Computed values

According to BEEF-vdW, LaScAg₂Cd₂P₄ (space group P3m1) (periodic 2/2 multilayer) has a volume of 21.5 Å³/atom.

According to PET-OMat-S (machine-learned potential), Cd2In2BiSbSe2 (space group Pm) (2 + 2 superlattice) has a volume of 34.4 Å³/atom.

At the HSE06 level, V₂Rh (space group C2/m) shows a volume of 13.2 Å³/atom.

At the PBEsol level, Zr₈NiPtAl₂ (space group P422) shows a volume of 19.6 Å³/atom.